First-principles data

| compound | system | functional | remark | result |
|---|---|---|---|---|
| AlMe2(OiPr) adsorbed on Si(100)-(2×1), with one Cl on each dimer atom | coverage 0.85 per nm², intact | HSE06-D3//r²SCAN+rVV10 | not checked against measurements; counts from the monomer, though the vapour can be largely dimers; at best metastable, as a reacted form is lower in r2SCAN+rVV10 | adsorption energy (negative if bound) -0.52 eV |
| Al(CH$_{3}$CH(CH$_{2}$)CH$_{3}$)Cl$_{2}$ adsorbed on Al-terminated RuAl(100) | - | optB88-vdW//rev-vdW-DF2 | the same calculation in rev-vdW-DF2 missed its lab check | adsorption energy E$_{ads}$ (negative = bound) -2.45 eV; E$_{f}$ (vs. Al(s), CH$_{4}$(g), HCl(g), H$_{2}$(g)) -2.32 eV |
| BuNH2 adsorbed on bare TiN(100) | coverage 0.86 per nm², intact | r²SCAN+rVV10 | this method missed its lab check | adsorption energy (negative if bound) -1.34 eV |
| NH2 adsorbed on fluorinated anatase TiO2(101), with 5.2 terminal F and 5.2 bridging F per nm² | coverage 0.86 per nm², intact | r²SCAN+rVV10 | not checked against measurements | adsorption energy (negative if bound) -0.54 eV |
| 3-hexyne adsorbed on dried amorphous SiO2, with strained, exposed Si and 1.4 free OH per nm² | coverage 0.69 per nm², intact | ωB97M-V//r²SCAN+rVV10 | the same calculation in r2SCAN+rVV10 missed its lab check; one small patch, and a learned potential made the glass; the surface is metastable, as it has a lower form; at best metastable, as a reacted form is lower in r2SCAN+rVV10 | adsorption energy (negative if bound) -0.89 eV |
| acetic acid adsorbed on amorphous Al2O3 with 7.2 F per nm² | coverage 0.90 per nm², intact | ωB97M-V//r²SCAN+rVV10 | not checked against measurements; one small patch, and a learned potential made the glass; the surface is metastable, as it has a lower form | adsorption energy (negative if bound) -1.81 eV |
| HCN adsorbed on Mo/N-terminated β-Mo2N(001) | - | r²SCAN+rVV10//rev-vdW-DF2 | the same calculation in rev-vdW-DF2 missed its lab check | adsorption energy E$_{ads}$ (negative = bound) -2.56 eV; reaction energy to form it from the gases CH$_{4}$, NH$_{3}$ and H$_{2}$ 1.03 eV |
| O$_{2}$ on clean Ir(111) | coverage 0.98 per nm², intact | vdW-DF2 | the same calculation in r2SCAN+rVV10 missed its lab check | adsorption energy (negative if bound) -1.30 eV |